With RPBE, we obtain for a Σ19 (116)[1-10] symmetric tilt bicrystal of bcc Mo with Mg at the grain boundary (solute coverage 1.63 atoms/nm²) (remark: the same calculation in r2SCAN missed its lab check) a most negative segregation energy among the sites, from the most stable site in bulk Mo (negative = attractive) of -0.94 eV.